First-principles data

Formula, Space group, System, Method, Result
Au1 C2 S1 Ti4, #187, -, MACE-MPA-0 (machine-learned potential), bulk modulus 139 GPa
Al3 C2 N1 Ti6, #8, +2.4% biaxial strain parallel to (010), AM05, volume 13.9 Å³ per atom